{"formula": "monoclinic ZrO2", "sg": "P21/c", "case": "Ge on Zr's site next to Y on Zr's site, charge 0, spin 1/2, about C1 symmetry, nucleus: Zr with 7 O at 2.02 to 2.36 Å, 2.12 Å from the atom with the most spin", "xc": "r²SCAN on HSE06 geometries", "remark": "a lower, rearranged state exists; the isotropic part is numerically unsure by about 3 MHz; the isotropic part lacks core polarization; in a test radical the isotropic part was over 25% off the all-electron value", "isotropic hyperfine parameter a for zirconium-91 [MHz]": 11.0}
{"formula": "HfZrO₄", "sg": "Pc", "case": "(Y_{Hf} + Al_{Hf}) complex, polar orthorhombic phase, Hf and Zr in alternate (001) planes, charge -1, spin 1/2, about C1 symmetry, nucleus: Zr with 7 O at 2.06 to 2.33 Å, 3.62 Å from the atom with the most spin", "xc": "PBEsol on HSE06 geometries", "remark": "this charge is never the stable one; the isotropic part is numerically unsure by about 3 MHz; the isotropic part lacks core polarization", "isotropic hyperfine parameter a for zirconium-91 [MHz]": 2.64}